Computed values

F_O in zircon-type ZrSiO4 was studied in DFT-HSE06 (remark: the host may rearrange around F_O(-1); shallow levels aren't counted), where its min. stable charge state equals -1 e.

Within DFT-HSE06, a RbSm3F10(100) slab (Fm-3m, no. 225) (top layer Sm, then a half layer of Rb and 4 F, from the bulk band edges) (remark: 4f levels left out) is found to have a VBM depth below vacuum of 9.0 eV.